* HgInGaSe4 (space group No. 5): LDA (remark: doubtful: it includes the strain energy of another functional's geometry) energy of mixing ΔE_mix (reference states: HgIn2Se4 and HgGa2Se4, both in space group I-4) -4.373 meV atom⁻¹